First-principles data

Calculations on O vacancy in the vicinity of the a-SiO₂/a-HfO₂ interface (1.2 Å into the amorphous HfO2 from interface 1, total charge +2, reaction: H in the O vacancy + H on a nearby anion → the vacancy + H2) with r²SCAN + harmonic transition-state theory (remark: one path at one site in one model; an end point may not be fully relaxed; may include a change elsewhere in the stack; only H's modes are counted; no tunnelling; not checked against measurements) yield a kH/kD for the reverse reaction at 125 °C of 2.3 and a kH/kD for the reverse reaction at 400 °C of 2.1. With r²SCAN + harmonic transition-state theory, we obtain for a Ge dangling bond (backed by two Si and one Ge) near the interface of SiO2 on relaxed Si0.75Ge0.25(001) (1.4 Å into the Si0.75Ge0.25 from interface 1, total charge 0, reaction: Ge• + H2 → Ge-H + H) (remark: one path at one site in one model; the released atom ends up bonded, not free; only H's modes are counted; no tunnelling; the same calculation in HSE06 missed its lab check) a kH/kD for the reverse reaction at 125 °C of 3.9 and a kH/kD for the reverse reaction at 400 °C of 2.2. Calculations on O vacancy in the vicinity of the a-In₃GaZn₂O₈/a-Al₂O₃ interface (2.6 Å into the amorphous In3GaZn2O8 from interface 1, total charge 0, reaction: the O vacancy + H2 → 2 H on its cations) with r²SCAN + harmonic transition-state theory (remark: one path at one site in one model; only H's modes are counted, with one too many at the saddle; no tunnelling; not checked against measurements) yield a kH/kD for the reverse reaction at 125 °C of 1.4 and a kH/kD for the reverse reaction at 400 °C of 1.2. Calculations on a Si dangling bond (backed by three C) near the interface of SiO2 on 4H-SiC(11-20) (0.8 Å into the 4H-SiC from interface 2, total charge +1, reaction: Si-H → bare Si + H in a nearby bond) with r²SCAN + harmonic transition-state theory (remark: one path at one site in one model; only H's modes are counted, with one too many at the saddle; no tunnelling; the same calculation in HSE06 missed its lab check) yield a kH/kD for the reverse reaction at 125 °C of 0.9 and a kH/kD for the reverse reaction at 400 °C of 0.9. Calculations on O vacancy near the amorphous SiO₂/amorphous InGaZnO₄ interface (model 2) (1.8 Å into the amorphous SiO2 from interface 1, total charge 0, reaction: Si-Si + a free H atom → Si• + H-Si, or a bridge of H) with r²SCAN + harmonic transition-state theory (remark: one path at one site in one model; may include a change elsewhere in the stack; only H's modes are counted; no tunnelling; not checked against measurements) yield a kH/kD for the reverse reaction at 125 °C of 4.1 and a kH/kD for the reverse reaction at 400 °C of 2.3. With r²SCAN + harmonic transition-state theory, we obtain for O vacancy in the vicinity of the a-InGaZnO₄/a-Al₂O₃ interface (0.6 Å into the amorphous Al2O3 from interface 1, total charge 0, reaction: the O vacancy + H2 → 2 H on its cations) (remark: one path at one site in one model; may include a change elsewhere in the stack; its electrons have left the vacancy; only H's modes are counted, with one too many at the saddle; no tunnelling; not checked against measurements) a kH/kD for the reverse reaction at 125 °C of 1.6 and a kH/kD for the reverse reaction at 400 °C of 1.2. Calculations on a threefold-coordinated Ga atom with one dangling bond and three N neighbours, near the interface between Al₂O₃ and Al₀.₂₅Ga₀.₇₅N(0001) (0.9 Å into the Al0.25Ga0.75N from interface 1, the Ga face, (0001), of Al0.25Ga0.75N against Al2O3, total charge 0, reaction: Ga• + H2O → Ga-OH + H) with r²SCAN + harmonic transition-state theory (remark: one path at one site in one model; the released atom ends up bonded, not free; only H's modes are counted; no tunnelling; not checked against measurements) yield a kH/kD for the reverse reaction at 125 °C of 1.2 and a kH/kD for the reverse reaction at 400 °C of 1.3. Calculations on regular Zn-O bond near the a-HfO₂/a-InGaZnO₄ interface (0.4 Å into the amorphous HfO2 from interface 1, total charge 0, reaction: Zn-O + H2 → Zn-H + H-O) with r²SCAN + harmonic transition-state theory (remark: one path at one site in one model; the products have a lower arrangement; only H's modes are counted; no tunnelling; not checked against measurements) yield a kH/kD for the reverse reaction at 125 °C of 4.0 and a kH/kD for the reverse reaction at 400 °C of 2.5. With r²SCAN + harmonic transition-state theory, we obtain for a regular Si-N bond near the interface of nitrided SiO2 on Si(001) (1.5 Å into the amorphous SiO2 from interface 1, total charge 0, reaction: Si-N + H2 → Si-H + H-N) (remark: one path at one site in one model; may include a change elsewhere in the stack; only H's modes are counted; no tunnelling; not checked against measurements) a kH/kD for the reverse reaction at 125 °C of 4.4 and a kH/kD for the reverse reaction at 400 °C of 2.5. Calculations on near-interface V_N, Si₃N₄ on the polar faces of GaN (6.0 Å into the GaN from interface 2, the N face, (000-1), of GaN against Si3N4, total charge +2, reaction: H in the N vacancy → the vacancy + H on a nearby anion) with r²SCAN + harmonic transition-state theory (remark: one path at one site in one model; the products have a lower arrangement; only H's modes are counted; no tunnelling; not checked against measurements) yield a kH/kD for the reverse reaction at 125 °C of 4.1 and a kH/kD for the reverse reaction at 400 °C of 2.4. With r²SCAN + harmonic transition-state theory, we obtain for a near-interface N dangling bond back-bonded to two Si and one Al for Si₃N₄ on polar Al₀.₂₅Ga₀.₇₅N faces (1.2 Å into the amorphous Si3N4 from interface 1, the metal face, (0001), of Al0.25Ga0.75N against Si3N4, total charge 0, reaction: N• + H2 → N-H + H) (remark: one path at one site in one model; the released atom ends up bonded, not free; an end point may not be fully relaxed; only H's modes are counted, with one too many at the saddle; no tunnelling; not checked against measurements) a kH/kD for the reverse reaction at 125 °C of 1.7 and a kH/kD for the reverse reaction at 400 °C of 1.2. Calculations on a Si dangling bond (backed by three Si, a centre of the Pb family) near the interface of Si₂N₂O on (001) silicon (0.8 Å into the Si from interface 1, total charge 0, reaction: Si• + H2 → Si-H + H) with r²SCAN + harmonic transition-state theory (remark: one path at one site in one model; the released atom ends up bonded, not free; an end point may not be fully relaxed; more than one step, with one saddle converged; the products have a lower arrangement; only H's modes are counted; no tunnelling; the same calculation in HSE06 missed its lab check) yield a kH/kD for the reverse reaction at 125 °C of 3.2 and a kH/kD for the reverse reaction at 400 °C of 2.0. Calculations on a regular O atom near the interface of an amorphous Al₂O₃ film on a bixbyite In₂O₃(001) surface (5.1 Å into the amorphous Al2O3 from interface 2, total charge +1, reaction: O-H → H on another O, sought towards the channel's middle) with r²SCAN + harmonic transition-state theory (remark: one path at one site in one model; only H's modes are counted; no tunnelling; not checked against measurements) yield a kH/kD for the reverse reaction at 125 °C of 3.6 and a kH/kD for the reverse reaction at 400 °C of 2.4. Calculations on a Ge DB backed by three Ge atoms near the Ge(001)/GeO₂ interface (1.5 Å into the Ge from interface 2, total charge 0, reaction: Ge-H → bare Ge + H in a nearby bond) with r²SCAN + harmonic transition-state theory (remark: one path at one site in one model; may include a change elsewhere in the stack; more than one step, with one saddle converged; the products have a lower arrangement; only H's modes are counted, with one too many at the saddle; no tunnelling; not checked against measurements) yield a kH/kD for the reverse reaction at 125 °C of 0.9 and a kH/kD for the reverse reaction at 400 °C of 0.9. Calculations on Si dangling-bond defect of the Si_2O≡Si type near the interface of HfSiO₄ on Si(001) (0.6 Å into the Si from interface 2, the lower (001) face of Si against HfSiO4, total charge +1, reaction: Si-H + H on an anion → bare Si + H2) with r²SCAN + harmonic transition-state theory (remark: one path at one site in one model; only H's modes are counted; no tunnelling; the same calculation in HSE06 missed its lab check) yield a kH/kD for the reverse reaction at 125 °C of 1.5 and a kH/kD for the reverse reaction at 400 °C of 1.6. Calculations on a near-interface Si dangling bond with two Si and one Ge back-bonds in the HfO₂/SiO₂/Si-strained Si₀.₇₅Ge₀.₂₅(001) stack (0.4 Å into the Si0.75Ge0.25 from interface 1, the upper (001) face of Si0.75Ge0.25 against SiO2, total charge +1, reaction: Si-H → bare Si + H in a nearby bond) with r²SCAN + harmonic transition-state theory (remark: one path at one site in one model; the products have a lower arrangement; only H's modes are counted; no tunnelling; the same calculation in HSE06 missed its lab check) yield a kH/kD for the reverse reaction at 125 °C of 2.1 and a kH/kD for the reverse reaction at 400 °C of 1.7. With r²SCAN+rVV10 + harmonic transition-state theory, we obtain for an O vacancy near the interface of amorphous HfO2 on monolayer MoS2 (3.1 Å into the amorphous HfO2 from interface 1, total charge +1, reaction: H in the O vacancy → the vacancy + H on a nearby anion) (remark: one path at one site in one model; the products have a lower arrangement; only H's modes are counted; no tunnelling; not checked against measurements) a kH/kD for the reverse reaction at 125 °C of 4.0 and a kH/kD for the reverse reaction at 400 °C of 2.5. With r²SCAN + harmonic transition-state theory, we obtain for a single oxygen vacancy near the interface between (100)-oriented orthorhombic Hf₀.₅Zr₀.₅O₂ and the amorphous Al₂O₃ beneath it (0.0 Å into the amorphous Al2O3 from interface 1, total charge 0, reaction: among the atoms of the O vacancy + H2, a step that breaks Al-H and Al-H and forms Zr-H and Hf-H) (remark: one path at one site in one model; a more direct path may be much lower; a higher saddle may be missing; more than one step, with one saddle converged; the products have a lower arrangement; only H's modes are counted, with one too many at the saddle; no tunnelling; not checked against measurements) a kH/kD for the reverse reaction at 125 °C of 1.2 and a kH/kD for the reverse reaction at 400 °C of 1.1.